{"compound": "CsBa2Nb3O10 (cesium barium niobium oxide)", "space_group": "P4/mmm", "method": "an optimally tuned hybrid (PBE-based, with a spin-orbit correction)", "min. direct gap minus Eg (optimally tuned hybrid DFT) [eV]": 0.35}
{"compound": "germanium diselenide", "space_group": "P4_2/nmc", "method": "an optimally tuned hybrid (PBE-based, with a spin-orbit correction)", "min. direct gap minus Eg (optimally tuned hybrid DFT) [eV]": 0.00}
{"compound": "Tl3NbO4 (thallium niobium oxide)", "space_group": "Pmn2_1", "method": "an optimally tuned hybrid (PBE-based, with a spin-orbit correction)", "min. direct gap minus Eg (optimally tuned hybrid DFT) [eV]": 0.70}
{"compound": "BiScSnO6 (bismuth scandium tin oxide)", "space_group": "P4_2nm", "method": "an optimally tuned hybrid (PBE-based, with a spin-orbit correction)", "min. direct gap minus Eg (optimally tuned hybrid DFT) [eV]": 0.00}